Q: What does harmonic transition-state theory on RPBE//rev-vdW-DF2 give for the reaction CH3C(C)C(CC)CHCHCC* → CH3C(C)C(C)CHCHCC* + C* on Ru(0001)?
A: The log10 kf(200 °C) in s⁻¹ is 7.4, the log10 kf(300 °C) in s⁻¹ is 8.5, the log10 kf(400 °C) in s⁻¹ is 9.2 and the common logarithm of the rate constant of the back reaction in s⁻¹ per site, at 300 °C and unit coverages is 1.5.

Task: estimate the harmonic transition-state theory on rev-vdW-DF2 result for the reaction N2H4* → 2 NH2* on Mo/N-terminated β-Mo2N(001) (remark: this method missed its lab check on barriers).
Answer: log10 kf(200 °C) in s⁻¹ 11.4, log10 kf(300 °C) in s⁻¹ 11.8, log10 kf(400 °C) in s⁻¹ 12.1, common logarithm of the rate constant of the back reaction in s⁻¹ per site, at 300 °C and unit coverages -8.3 and log10 γ at 300 °C, γ = reaction probability per gas-surface collision 0.0

Task: estimate the harmonic transition-state theory on RPBE//rev-vdW-DF2 result for *CH3CO → *CH2CO + *H on Ir(111) predosed with zinc to 15.5 atoms nm⁻² (1.03 nm² cell).
Answer: log10 kf(200 °C) in s⁻¹ -6.4, log10 kf(300 °C) in s⁻¹ -3.1, log10 kf(400 °C) in s⁻¹ -0.8 and common logarithm of the rate constant of the back reaction in s⁻¹ per site, at 300 °C and unit coverages 8.6

Task: estimate the harmonic transition-state theory on rev-vdW-DF2 result for the reaction SiCl2I* → SiCl2* + I* on Si-terminated tetragonal MoSi2(112) (remark: this method missed its lab check on barriers).
Answer: log10 kf(200 °C) in s⁻¹ 11.1, log10 kf(300 °C) in s⁻¹ 11.3, log10 kf(400 °C) in s⁻¹ 11.5 and common logarithm of the rate constant of the back reaction in s⁻¹ per site, at 300 °C and unit coverages 7.8